Computed values

Crystal & Space group & Case & Functional & Remark & Ionization potential [eV] \\
\hline
Mg$_{2}$RaS$_{3}$ & Immm, #71 & (010)-oriented surface, d$_{slab}$ = 5.2 Å & r²SCAN & - & 5.5 \\
AlN$_{2}$Sc & P4/nmm, #129 & (100)-oriented surface, d$_{slab}$ = 12.3 Å & r²SCAN+rVV10 & - & 4.0 \\
BeTe$_{2}$Zn & Pna2$_{1}$, #33 & (010)-oriented surface, d$_{slab}$ = 4.1 Å & PBEsol & - & 5.8 \\
BaF$_{6}$Ni & R$\bar{3}$m, #166 & (11$\bar{2}$0)-oriented surface, d$_{slab}$ = 7.3 Å & SG4 & - & 8.3 \\
SiGe & P4122 & (001) surface, 6.9 Å film, hydrogen-capped & PBEsol & - & 5.3 \\
HgSe$_{2}$Te$_{3}$Zn$_{4}$ & R3m, #160 & (11$\bar{2}$0)-oriented surface, d$_{slab}$ = 6.3 Å & HISS & - & 6.1 \\
Pb$_{4}$Se$_{2}$SnTe$_{3}$ & Cm, #8 & (010)-oriented surface, d$_{slab}$ = 4.4 Å & HSEsol & - & 5.1 \\
AlNbO$_{4}$ & C2/c, #15 & (010)-oriented surface, d$_{slab}$ = 10.1 Å & SOGGA & - & 6.9 \\
AlAsInSb & Pmn2$_{1}$, #31 & (100)-oriented surface, d$_{slab}$ = 15.1 Å & HSE12 & - & 5.4 \\
Ga$_{2}$SSe & R3m, #160 & 2D form, layer number N = 1 & HSE06@PBE & doubtful & 6.4 \\
C$_{3}$Ca$_{3}$Se & P$\bar{6}$m2, #187 & (11$\bar{2}$0)-oriented surface, d$_{slab}$ = 4.0 Å & LDA & - & 3.3 \\
Ag$_{2}$F$_{5}$Zn & Cmcm, #63 & (110)-oriented surface, d$_{slab}$ = 8.0 Å & LDA & - & 6.9 \\
Cs$_{2}$MnSnTe$_{4}$ & Fddd, #70 & (001)-oriented surface, d$_{slab}$ = 6.3 Å & HISS & - & 5.1 \\
roterbärite (BiCuPdSe$_{3}$) & - & (010)-oriented surface, d$_{slab}$ = 4.0 Å & r²SCAN & - & 5.2 \\
Co$_{2}$Rb$_{2}$RhS$_{4}$ & Fmmm, #69 & (110)-oriented surface, d$_{slab}$ = 9.8 Å & r²SCAN & - & 3.8 \\
K3NbSe2Te2 & Fmm2 & (110) surface, 8.1 Å film & PBEsol & - & 5.2 \\
Cs$_{2}$I$_{3}$K & - & slab cut parallel to the (11$\bar{2}$0) plane, around 10 Å thick, {110} surface in the parent cubic setting, substitutional Tl on the outermost Cs sites & HSEsol & - & 6.1 \\
Cd$_{3}$S$_{2}$Te & Imm2, #44 & (100)-oriented surface, d$_{slab}$ = 6.4 Å & EV93 & - & 5.3 \\
Cd$_{4}$S$_{3}$Te & Cm, #8 & (010)-oriented surface, d$_{slab}$ = 10.6 Å & LDA & - & 5.9 \\
AsBrS & P2$_{1}$/m, #11 & 2D form, 2 layers thick & LDA & - & 6.4 \\
GeO$_{4}$Sn & Pmmm, #47 & (100)-oriented surface, d$_{slab}$ = 7.6 Å & PBEsol & - & 6.6 \\
F$_{6}$RbRu & R$\bar{3}$m, #166 & (11$\bar{2}$0)-oriented surface, d$_{slab}$ = 11.7 Å & SOGGA & - & 7.4 \\
N$_{2}$NbY & Pnma, #62 & (100)-oriented surface, d$_{slab}$ = 5.6 Å & HSE06 & doubtful: this k-mesh is coarse for a metal & 3.8 \\
AlBiSe & - & sheet & LDA & - & 4.7 \\